derived from Berry phases for the Born charges (r2SCAN+U) predicts that Ge1 O9 V3 (space group Cc) has a largest principal Born charge of V of 5.83 e. derived from Berry phases for the Born charges (r2SCAN+U) gives Ca1 Ho1 O6 V2 (space group P2₁) a largest principal Born charge of V of 7.09 e. derived from Berry phases for the Born charges (r2SCAN+U) predicts that O4 V1 Zr1 (space group P2/c) has a largest principal Born charge of V of 5.67 e. derived from Berry phases for the Born charges (r2SCAN) predicts that O9 Sr1 V4 (space group P4/n) has a largest principal Born charge of V of 3.70 e. derived from Berry phases for the Born charges (r2SCAN+U) predicts that Rb2VO3 (space group Cmce) has a largest principal Born charge of V of 3.54 e. derived from Berry phases for the Born charges (r2SCAN+U) predicts that SnVO4 (space group Cmmm) has a largest principal Born charge of V of 7.23 e. derived from Berry phases for the Born charges (r2SCAN+U) predicts that Al1 O3 V1 (space group R-3) has a largest principal Born charge of V of 4.02 e.